Calculated properties

Compound; System; Theory; Remark; Relative energy with respect to the wurtzite film [meV per formula unit]
magnesium and silicon co-doped AlN, hexagonal BN-like polymorph with planarity enforced, 16.7% and 16.7% of cation sites respectively; epitaxial constraint: wurtzite-phase (0001), biaxial strain +2%, single quasirandom configuration, Al₃₂Mg₈Si₈N₄₈; DFT (r2SCAN); not checked against measurements; 307.3
zinc and hafnium co-doped AlN, hexagonal BN-like polymorph with planarity enforced, 8.33% and 8.33% of cation sites respectively; epitaxial constraint: wurtzite-phase (0001), biaxial strain +3%, single quasirandom configuration, Al₄₀Zn₄Hf₄N₄₈; r2SCAN+rVV10; not checked against measurements; 169.4